First-principles data

Measurements on BaS (cubic, Fm-3m) find an ionisation energy of 4.9 eV (298 K, photoelectric threshold) and an electron affinity of 0.84 eV (800 K). Calculations on a (100)-oriented surface of rock-salt BaS with DD-RSH-CAM, as a correction to r²SCAN yield a DD-RSH-CAM ionization potential of the most stable surface of 5.43 eV and an electron affinity χ calculated with DD-RSH-CAM of 1.52 eV.